Task: estimate the rev-vdW-DF2 result for Al(N(CH3)2)(acac) adsorbed on Al/Cu-terminated η2-CuAl(001) (axes b < c < a) (acac: acetylacetonate).
Answer: d(Al–O) in the adsorbate 1.84 Å, d<sub>max</sub>(C-O) within the adsorbate 1.50 Å, d(Al–N) in the adsorbate 1.94 Å and d(C–N) in the adsorbate 1.48 Å